Computed values

- Ni3PdCo3 (I4mm, no. 107), neutral nickel vacancy (V_Ni) (next to 8 Co and 4 Ni), 35-atom cell, from the pure elements: DFT (PBEsol) formation energy 1.98 eV
- Na2PtTe2 (Cmc21), neutral Na vacancy (8-fold site), 30-atom cell, from the pure elements: DFT (PBEsol) formation energy 1.87 eV
- Ni3Ta4 (Cmmm, no. 65), neutral nickel-on-tantalum antisite defect (Ni_Ta) (14-fold site), 28-atom cell, Ni-rich: DFT (PBEsol) formation energy -0.34 eV
- Sr2PdCuAs2 (P-6m2), neutral Pd-on-Cu antisite, 24-atom cell, from the pure elements: DFT (r2SCAN) (remark: doubtful) formation energy -0.34 eV
- GaIn3ScN5 (R3m, no. 160), neutral indium vacancy (V_In) (site 2 of 3), 30-atom cell, from the pure elements: PET-OMat-S (machine-learned potential) formation energy 5.97 eV
- Cs3MnI5 (I4/mcm), neutral I interstitial, 36-atom cell, from the pure elements: DFT (r2SCAN) formation energy 0.52 eV
- Hf2Se3 (P21/m, no. 11), neutral selenium vacancy (V_Se) (5-fold site), 30-atom cell, Se-rich: DFT (r2SCAN) formation energy 4.40 eV
- Y2Mg3 (P4/mmm, no. 123), neutral magnesium vacancy (V_Mg) (site 3 of 4), 40-atom cell, Y-rich: r2SCAN+SOC (remark: doubtful: it includes the strain energy of another functional's geometry) formation energy 1.16 eV
- CsMg4PAs2 (P4/mmm), neutral P interstitial, 32-atom cell, from the pure elements: PET-OMat-S (machine-learned potential) formation energy 1.62 eV
- NiCrP (P-62m, no. 189), neutral phosphorus vacancy (V_P) (9-fold site), 27-atom cell, from the pure elements: hybrid DFT (HSE06) (remark: doubtful: it includes the strain energy of another functional's geometry) formation energy 2.57 eV
- CuAu11Sr (P-1, no. 2), neutral gold vacancy (V_Au) (next to 9 Au and 1 Cu), 26-atom cell, from the pure elements: PET-OMAD-S (machine-learned potential) formation energy 0.77 eV
- Al6GaN3P4 (R3m, no. 160), neutral nitrogen vacancy (V_N) (next to 3 Al and 1 Ga), 42-atom cell, from the pure elements: SCAN (remark: doubtful: it includes the strain energy of another functional's geometry) formation energy 3.40 eV
- Al4PAsSb2 (I-4), neutral Al vacancy, 40-atom cell, from the pure elements: DFT (r2SCAN) formation energy 3.79 eV
- GaIn3P3Sb (Amm2, no. 38), neutral phosphorus vacancy (V_P) (next to 1 Ga and 3 In), 32-atom cell, from the pure elements: DFT (PBEsol) formation energy 2.33 eV
- NbMo7 (R-3m), neutral B interstitial, 32-atom cell, Nb-rich: PET-OMAD-S (machine-learned potential) formation energy 1.38 eV
- Co2HfP2 (P-3m1, no. 164), neutral hafnium vacancy (V_Hf), 30-atom cell, from the pure elements: hybrid DFT (HSE06) (remark: doubtful: it includes the strain energy of another functional's geometry) formation energy 3.89 eV
- Ba2CN2I2 (C2/m, no. 12), neutral iodine-on-carbon antisite defect (I_C), 28-atom cell, from the pure elements: DFT-LDA (remark: doubtful: it includes the strain energy of another functional's geometry) formation energy 4.19 eV
- Pd8Pt2Mg (P-1, no. 2), neutral platinum vacancy (V_Pt), 33-atom cell, from the pure elements: BEEF-vdW (remark: doubtful: it includes the strain energy of another functional's geometry) formation energy 1.03 eV
- Ga2SeS, neutral sulfur-on-gallium antisite defect (S_Ga) (next to 1 Ga, 2 S and 1 Se) in a sheet, 32-atom cell, from the pure elements: DFT (PBEsol) formation energy 2.78 eV
- CuSn2SeS3 (R-3m), neutral Cu vacancy, 28-atom cell, from the pure elements: hybrid DFT (HSE06) (remark: doubtful: it includes the strain energy of another functional's geometry) formation energy -0.16 eV
- Sn3Mg6Sr2 (P31m, no. 157), neutral tin-on-strontium antisite defect (Sn_Sr), 33-atom cell, from the pure elements: DFT (r2SCAN) formation energy 2.79 eV
- RhCsSe2 (R3m, no. 160), neutral cesium vacancy (V_Cs), 28-atom cell, from the pure elements: DFT-LDA (remark: doubtful: it includes the strain energy of another functional's geometry) formation energy 1.72 eV
- Mo5WN3 (P3m1, no. 156), neutral molybdenum-on-tungsten antisite defect (Mo_W), 36-atom cell, from the pure elements: BEEF-vdW (remark: doubtful: it includes the strain energy of another functional's geometry) formation energy -0.26 eV
- TaW3Mo4 (Pmmm), neutral Ta vacancy, 32-atom cell, from the pure elements: PET-OMAD-S (machine-learned potential) formation energy 4.24 eV
- Ni9PtMn2 (Cmmm, no. 65), neutral nickel vacancy (V_Ni) (site 3 of 4), 24-atom cell, from the pure elements: hybrid DFT (HSE06) (remark: doubtful: it includes the strain energy of another functional's geometry) formation energy 1.61 eV
- zircon-type ScAsO4 (I41/amd), neutral H interstitial, 36-atom cell, from the pure elements: DFT (PBEsol) formation energy 0.99 eV
- Cd2YSbO6 (R3, no. 146), neutral cadmium vacancy (V_Cd) (site 2 of 2), 40-atom cell, from the pure elements: DFT (r2SCAN) formation energy 5.68 eV
- Sr2RaF6 (I4/mmm, no. 139), neutral hydrogen in an interstitial position (H_i), 36-atom cell, from the pure elements: r2SCAN+D4 formation energy 2.23 eV
- ZnCd7Se5Te3 (Pm, no. 6), neutral zinc-on-tellurium antisite defect (Zn_Te) (site 3 of 3), 32-atom cell, from the pure elements: DFT (r2SCAN) formation energy 3.14 eV
- LiZn2GaO4 (I-42m), neutral Li vacancy, 32-atom cell, from the pure elements: DFT (r2SCAN) formation energy 5.33 eV
- SnRu2La5 (Fmmm, no. 69), neutral oxygen in an interstitial position (O_i), 32-atom cell, from the pure elements: hybrid DFT (HSE06) (remark: doubtful: it includes the strain energy of another functional's geometry) formation energy -5.13 eV
- AuAgK4P2 (C2/m, no. 12), neutral silver vacancy (V_Ag), 32-atom cell, from the pure elements: DFT (r2SCAN) formation energy 1.30 eV